DFT results

[SevenNet-l3i5 (machine-learned potential)] ordered Sn₀.₆₂₅Si₀.₃₇₅ (space group #156): Voigt–Reuss–Hill shear modulus = 15.98 GPa, Hill Young's modulus EH = 43.46 GPa, C11 = 71.34 GPa, C12 = 39.15 GPa, C13 = 39.36 GPa, C33 = 88.90 GPa